Calculated properties

Compound	Symmetry	Case	Method	Remark	Result	expt.
trigonal Hf2SSe3	P3m1	neutral point defect Va_{Se} (site 1 of 6), vs. pure elements, 36 atoms/cell	PBE+D3(BJ)	-	formation energy 3.54 eV	-
zinc-blende aluminum arsenide	-	-	GGA-PBEsol	-	calculated band gap 1.39 eV	band gap = 2.15 eV (zincblende, 300 K, indirect)
tetragonal Y4O4Br3Cl	I4mm	-	GGA-PBEsol	-	calculated band gap 4.55 eV	-
monoclinic FeC2N2Te2	C2/m	-	GLLB-SC	doubtful	electron effective mass 0.58 m_e	-
hexagonal WN (tungsten mononitride)	P63/mmc	(10-10) face, 9.8 Å thin film	GGA-PBEsol	-	mean distance to the nearest neighbour 2.136 Å; distance between the film's outermost nuclei 8.566 Å; shortest distance between two atoms 2.100 Å	-
Sn7Ge	P-43m	-	CHGNet 0.3.0 (machine-learned potential)	-	energy of mixing from Sn and Ge in the Fd-3m structure 12.65 meV/atom	-
GaP (gallium phosphide)	-	(11-20)-oriented slab, ~8 Å thick, outermost P replaced by N	PBE+D3	-	ionization potential 5.15 eV	-
rock-salt NaCl	Fm-3m	neutral O interstitial, 32-atom cell, Cl-rich	GGA-PBE	-	formation energy 1.27 eV	-
orthorhombic BN (boron nitride)	Fmm2	atomically thin sheet, 1L	rev-vdW-DF2	-	electron affinity 1.69 eV	BN (cubic, F-43m): electron affinity = -0.3 eV
MnP	Pnma	(100) surface, 10.3 Å film	GGA-PBE	-	work function 4.64 eV	-
monoclinic AlSc4N5	C2/m	(100) face, 4.5 Å thin film	DFT-LDA	doubtful: it includes the strain energy of another functional's geometry	surface energy 3.72 J/m2	-
tetragonal Na3K2Cl5	I4/mmm	(100) face, 6.3 Å thin film	r²SCAN	-	ionization potential 6.13 eV	-
3C-SiC	F-43m	(110) surface, 15.4 Å film, hydrogen-capped	r²SCAN	-	calculated smallest direct gap 2.070 eV	bulk SiC (3C, F-43m): smallest direct gap = 6.0 eV (298 K)
trigonal Ta3Br8	P-3m1	atomically thin sheet, 1L	PBE+D3(BJ)	-	density of states within about 0.2 eV of the Fermi level 0.501 states/eV per atom	-
orthorhombic WTa2ZrC4	Cmmm	-	GGA-PBE	-	lattice constant a 6.358 Å; lattice constant b 9.000 Å; lattice constant c 3.185 Å	-
rhombohedral Sn2GeSi	R3m	(11-20) face, 8.5-Å-thick slab passivated with hydrogen	GGA-PBEsol	-	distance between the film's outermost nuclei other than H 6.791 Å; shortest distance between two atoms other than H 2.418 Å	-
trigonal NbTaN	P31m	neutral point defect Va_{N} (site 2 of 2), calculated in a cell of 27 atoms	r²SCAN	-	density of states within about 0.4 eV of the Fermi level 0.432 states/eV per atom	-
R8 Si	R-3	Ga substituting for Si (site 1 of 2), 1 in 32	GFN1-xTB (tight binding)	-	calculated gap between filled and empty levels 0.000 eV	-
W2SSe3	Pmn21	sheet, 3 layers	PBE+D3(BJ)	doubtful	ionization potential 5.23 eV	-
α-lithium boron nitride	-	point defect Si_{B}, 1 in every 4 substituted	r²SCAN	-	lattice constant a 4.711 Å; lattice constant c 5.261 Å; mean distance from the doped site to its 2 nearest neighbours 1.629 Å; change in volume per atom 5.892 %	-
AgCrSeTe	R3m	(11-20) surface, 7.5 Å film	DFT-LDA	-	largest spin moment on one atom 2.826 μB	-
triclinic Zn3MgSi4N8	P1	-	GGA-PBE	-	electron effective mass 0.33 m_e	-
monoclinic Cu3Co	C2/c	(001) face, 5.3 Å thin film	GGA-PBE	-	density of states within about 0.2 eV of the Fermi level 0.888 states/eV per atom; spin polarisation near the Fermi level -69.65 %; largest spin moment on one atom 1.706 μB	-
hexagonal close-packed lithium	-	(0001) face, 5.0 Å thin film	GGA-PBEsol	-	work function 3.45 eV	Li (phase not stated): work function = 2.9 eV (polycrystal, not well substantiated, field emission)